{"formula": "gaseous Rh(C5Me5)(CO)⁺", "case": "doublet, cation of: carbonyl(pentamethylcyclopentadienyl)rhodium", "xc": "ωB97X-D3(BJ)", "zero-point energy [eV]": 6.307}
{"formula": "gaseous ZrOBr2⁻", "case": "doublet, anion of: dibromooxozirconium", "xc": "ωB97X-D3(BJ)", "zero-point energy [eV]": 0.104}
{"formula": "gaseous AlMe(OH)⁻", "case": "singlet, anion of: hydroxo(methyl)aluminium", "xc": "ωB97X-D3(BJ)", "zero-point energy [eV]": 1.288, "lowest harmonic wavenumber [cm-1]": 50, "highest harmonic wavenumber [cm-1]": 3915}
{"formula": "gaseous MoO2H2⁻", "case": "doublet, anion of: dihydridodioxomolybdenum", "xc": "ωB97X-D3(BJ)", "zero-point energy [eV]": 0.497, "lowest harmonic wavenumber [cm-1]": 309, "highest harmonic wavenumber [cm-1]": 1828}
{"formula": "gaseous SiHF2Cl", "case": "name: chlorodifluorosilane", "xc": "ωB97X-D3(BJ)", "zero-point energy [eV]": 0.458, "lowest harmonic wavenumber [cm-1]": 228, "highest harmonic wavenumber [cm-1]": 2365}
{"formula": "gaseous Ca(O2CH)2⁺", "case": "doublet, rearranged, cation of: bis(formato)calcium", "xc": "ωB97X-D3(BJ)", "zero-point energy [eV]": 1.216}
{"formula": "gaseous Ti(NMe2)3⁺", "case": "singlet, cation of: tris(dimethylamido)titanium", "xc": "ωB97X-D3(BJ)", "zero-point energy [eV]": 6.772}
{"formula": "gaseous ZnMe(SiCl3)⁺", "case": "doublet, cation of: methyl(trichlorosilyl)zinc", "xc": "ωB97X-D3(BJ)", "zero-point energy [eV]": 1.126}
{"formula": "gaseous ZnCl(NiPr2)⁺", "case": "doublet, cation of: chloro(diisopropylamido)zinc", "xc": "ωB97X-D3(BJ)", "zero-point energy [eV]": 5.338}
{"formula": "gaseous CoF4⁺", "case": "septet, cation of: cobalt tetrafluoride", "xc": "ωB97X-D3(BJ)", "remark": "a ground state's spin is unsure", "zero-point energy [eV]": 0.196, "lowest harmonic wavenumber [cm-1]": 83, "highest harmonic wavenumber [cm-1]": 783}
{"formula": "gaseous InH⁻", "case": "doublet, anion of: indium monohydride", "xc": "ωB97X-D3(BJ)", "zero-point energy [eV]": 0.081, "harmonic wavenumber [cm-1]": 1307}
{"formula": "gaseous YBr", "case": "name: yttrium monobromide", "xc": "ωB97X-D3(BJ)", "zero-point energy [eV]": 0.018, "harmonic wavenumber [cm-1]": 288}
{"formula": "gaseous SnMe3(OMe)⁺", "case": "doublet, cation of: methoxotrimethyltin", "xc": "ωB97X-D3(BJ)", "zero-point energy [eV]": 4.030}
{"formula": "gaseous Mn(CO)5⁺", "case": "singlet, cation of: pentacarbonylmanganese", "xc": "ωB97X-D3(BJ)", "zero-point energy [eV]": 1.161}
{"formula": "gaseous C2H2", "case": "name: acetylene", "xc": "ωB97X-D3(BJ)", "zero-point energy [eV]": 0.744, "lowest harmonic wavenumber [cm-1]": 689, "highest harmonic wavenumber [cm-1]": 3527}
{"formula": "gaseous PdF2⁻", "case": "doublet, anion of: palladium difluoride", "xc": "ωB97X-D3(BJ)", "zero-point energy [eV]": 0.074}
{"formula": "gaseous SbH2(OEt)⁺", "case": "doublet, cation of: ethoxodihydridoantimony", "xc": "ωB97X-D3(BJ)", "zero-point energy [eV]": 2.293}
{"formula": "gaseous Mg(OH)⁺", "case": "singlet, cation of: hydroxomagnesium", "xc": "ωB97X-D3(BJ)", "zero-point energy [eV]": 0.321}
{"formula": "gaseous Ge(O)H⁺", "case": "singlet, rearranged, cation of: hydridooxogermanium", "xc": "ωB97X-D3(BJ)", "zero-point energy [eV]": 0.318}
{"formula": "gaseous Sb2⁻", "case": "doublet, anion of: diantimony", "xc": "ωB97X-D3(BJ)", "zero-point energy [eV]": 0.018, "harmonic wavenumber [cm-1]": 291}
{"formula": "gaseous IrO(OH)⁻", "case": "doublet, anion of: hydroxooxoiridium", "xc": "ωB97X-D3(BJ)", "zero-point energy [eV]": 0.399}
{"formula": "gaseous PdI⁺", "case": "triplet, cation of: palladium monoiodide", "xc": "ωB97X-D3(BJ)", "remark": "a ground state's spin is unsure", "zero-point energy [eV]": 0.011, "harmonic wavenumber [cm-1]": 183}
{"formula": "gaseous FeCl⁺", "case": "quintet, cation of: iron monochloride", "xc": "ωB97X-D3(BJ)", "zero-point energy [eV]": 0.032, "harmonic wavenumber [cm-1]": 510}
{"formula": "gaseous InCl(NMe3)", "case": "name: chloro(trimethylamine)indium", "xc": "ωB97X-D3(BJ)", "zero-point energy [eV]": 3.365}